First-principles data

We ran optB88-vdW//rev-vdW-DF2 on the reaction cyclo[CCHCH(O)CHCH]* + O* → cyclo[CCCH(O)CHCH]* + OH* on Mo(321) (remark: not checked against measurements) and found that its reaction energy (each species adsorbed separately) is 0.00 eV. We ran r2SCAN+rVV10//rev-vdW-DF2 on the reaction acac* → CH3C(CH)O* + CH3CO* on Ru(10-15) (acac: acetylacetonate) (remark: not checked against measurements) and found that its reaction energy (each species adsorbed separately) is -0.02 eV. When the reaction O-H* + SiHCl3 → O-SiCl3* + H2 on methylated amorphous SiO2 (a model of SiOCH), with 2.8 Si-CH3 and 1.4 OH per nm² (1.45 nm² cell) is calculated with r2SCAN+rVV10 (remark: not checked against measurements; one patch of a glass that a learned potential made; the slab may have a lower form), the reaction energy (from the separated reactants to the adsorbed products) is -1.38 eV, the reaction energy (from the separated reactants to the separated products) is -1.31 eV and the desorption energy of the gaseous product is 0.07 eV. We ran optB88-vdW//rev-vdW-DF2 on NH₃* + I* → NH₂* + HI* on Al-terminated Al₃Ti(110) (remark: not checked against measurements) and found that its reaction energy (each species adsorbed separately) is 1.01 eV. We ran optB88-vdW//r2SCAN+rVV10 on the reaction Hf(NMe2)4 → Hf(NMe2)3* + NMe2* (Hf(NMe2)4 = tetrakis(dimethylamido)hafnium) at a full inhibitor layer of chlorotrimethylsilane (bound by SiMe3Cl → SiC3H9* + Cl*; 2.0 per nm²) on clean (110) surface of tungsten (supercell area of 1.48 nm²) (remark: not checked against measurements; a product has no bond to the surface, and might desorb; the inhibitors move aside, over an unknown barrier) and found that its reaction energy (from the separated reactants to the adsorbed products) is -1.28 eV. When the reaction HCO* → CO* + H* on Rh(111) precovered with 6.0 CO per nm² (1.01 nm² cell) is calculated with RPBE//rev-vdW-DF2 (remark: not checked against measurements), the reaction energy (each species adsorbed separately) is -1.01 eV. When cyclo[CH₂CH₂CH₂CH₂CH₂CH₂CH₂CH]* → cyclo[CH₂CH₂CH₂CH₂CH₂CH₂CHCH]* + H* on Ir(211) is calculated with rev-vdW-DF2 (remark: not checked against measurements), the reaction energy (each species adsorbed separately) is -0.87 eV.